- La<sub>2</sub>Au<sub>2</sub>ZnSn [Pmc2<sub>1</sub>, No. 26]: DFT (r2SCAN) magnetic moment per atom 0.00 Bohr magnetons per atom
- Li<sub>2</sub>InGaTe<sub>4</sub> [I-4, No. 82]: DFT (r2SCAN) magnetic moment per atom 0.00 Bohr magnetons per atom
- Zn<sub>3</sub>Ga<sub>2</sub>Te<sub>6</sub> [C2, No. 5]: DFT (r2SCAN) magnetic moment per atom 0.00 Bohr magnetons per atom
- LiFePd2 [Fm-3m]: DFT-PBE magnetic moment per atom 0.94 Bohr magnetons per atom